Calculated properties

MgYAu2 (space group P4/mmm) / r²SCAN / ΔH$_{f}$ -0.78 eV/atom
Al$_{3}$GaMn$_{4}$Nb$_{4}$Ni$_{4}$ (space group P$\bar{4}$3m) / r2SCAN-L (remark: doubtful: it includes the strain energy of another functional's geometry) / ΔH$_{f}$ -0.26 eV/atom
CaPt3Si (space group I4mm) / r²SCAN / ΔH$_{f}$ -1.02 eV/atom
InZnZr$_{2}$ (space group P4/mmm) / PBEsol / ΔH$_{f}$ -0.33 eV/atom
AgIn$_{2}$Ni$_{2}$ (space group P$\bar{3}$m1) / PBEsol / ΔH$_{f}$ -0.04 eV/atom
CaRuGa2 (space group Pnma) / r2SCAN-L (remark: doubtful: it includes the strain energy of another functional's geometry) / ΔH$_{f}$ -0.46 eV/atom
CdSnPSb (space group Cc) / PET-OMAD-S (machine-learned potential) / ΔH$_{f}$ -0.03 eV/atom
Au$_{4}$CrPd$_{4}$ (space group I4/mmm) / HSE06 (remark: not the ground state; doubtful: it includes the strain energy of another functional's geometry) / ΔH$_{f}$ -0.19 eV/atom
GaGe$_{2}$MgSr (space group I$\bar{4}$m2) / rev-vdW-DF2 (remark: doubtful: it includes the strain energy of another functional's geometry) / ΔH$_{f}$ -0.37 eV/atom
N$_{3}$O$_{3}$Y$_{8}$ (space group C222) / PBEsol (remark: doubtful: it relaxed to a cell whose proportions differ from the given one's by over 8%) / ΔH$_{f}$ -2.09 eV/atom
Pt3Zn2 (space group R-3m) / LDA (remark: doubtful: it includes the strain energy of another functional's geometry) / ΔH$_{f}$ -0.34 eV/atom
scheelite-type AsO$_{4}$Y (space group I4$_{1}$/a) / PBEsol / ΔH$_{f}$ -2.48 eV/atom
ZnCdGe2P2As2 (space group C2) / HSE06 / ΔH$_{f}$ -0.19 eV/atom
TiPtAuCu (space group I-4m2) / r²SCAN / ΔH$_{f}$ -0.52 eV/atom
Ni$_{5}$Ti (space group Cmmm) / LDA (remark: doubtful: it includes the strain energy of another functional's geometry) / ΔH$_{f}$ -0.33 eV/atom
Hf$_{2}$Si$_{2}$Ti (space group P4/mbm) / SevenNet-0 (machine-learned potential) / ΔH$_{f}$ -0.83 eV/atom
Te$_{3}$Zr (space group P2$_{1}$/m) / r2SCAN+D3(BJ) / ΔH$_{f}$ -0.83 eV/atom
Cu$_{5}$Mg$_{4}$Zn (space group P4/mmm) / SevenNet-0 (machine-learned potential) / ΔH$_{f}$ -0.09 eV/atom
Sn5Ge3Si4 (space group P3m1) / LDA (remark: doubtful: it includes the strain energy of another functional's geometry) / ΔH$_{f}$ 0.14 eV/atom
Ir$_{2}$Nb$_{2}$V$_{3}$Zr (space group C2) / MS1 (remark: doubtful: it includes the strain energy of another functional's geometry) / ΔH$_{f}$ -0.44 eV/atom
Sc8In2AlGa (space group Imm2) / LDA (remark: doubtful: it includes the strain energy of another functional's geometry) / ΔH$_{f}$ -0.42 eV/atom
SSbSc$_{2}$ (space group R$\bar{3}$m) / r²SCAN / ΔH$_{f}$ -1.58 eV/atom
BaBiFS$_{2}$ (space group P4/nmm) / LDA (remark: doubtful: it includes the strain energy of another functional's geometry) / ΔH$_{f}$ -1.90 eV/atom
La2Ir3Hg (space group R-3m) / OFR2 (remark: doubtful: it includes the strain energy of another functional's geometry) / ΔH$_{f}$ -0.53 eV/atom